Computed values

Formula	Space group	Theory	Minimum optical phonon frequency ω_min at the Γ point (imaginary modes negative) [cm-1]
MgAuAs	P63/mmc	PET-OMat-S (machine-learned potential)	-92.80
NiCo2TiO6	R3, #146	PBEsol	219.5
Mo4Ag	I4/m	PBEsol	135.2
WCd12	Im-3	MACE-MPA-0 (machine-learned potential)	35.91